First-principles data

At the HSE06 hybrid DFT level, Ni on Si's site in diamond cubic Si in Fd-3m (charge -2, spin 1, about C3v symmetry, nucleus: Ni with 4 Si at 2.25 to 2.26 Å, part of the defect and with the most spin) (remark: transition-metal guests' couplings missed their lab check; much of the isotropic part may be the PAW potential's error; the orbital term is left out, and may be large) shows a nickel-61 hyperfine coupling tensor eigenvalue closest to zero of 8.70 MHz, a ⁶¹Ni A-tensor principal value (middle by magnitude) of 8.70 MHz, a largest-magnitude eigenvalue of the nickel-61 hyperfine coupling tensor of 46.8 MHz and a core-polarization contribution to the ⁶¹Ni isotropic hyperfine coupling constant of 41.3 MHz.

At the HSE06 hybrid DFT level, nickel at the hafnium position in m-HfO$_{2}$ (charge -2, spin 1, about C1 symmetry, nucleus: Ni with 4 O at 1.97 to 2.20 Å, part of the defect and with the most spin) (remark: transition-metal guests' couplings missed their lab check; much of the isotropic part may be the PAW potential's error; the orbital term is left out, and may be large) shows a nickel-61 hyperfine coupling tensor eigenvalue closest to zero of 65.9 MHz, a ⁶¹Ni A-tensor principal value (middle by magnitude) of 71.2 MHz, a largest-magnitude eigenvalue of the nickel-61 hyperfine coupling tensor of 80.8 MHz and a core-polarization contribution to the ⁶¹Ni isotropic hyperfine coupling constant of 88.2 MHz.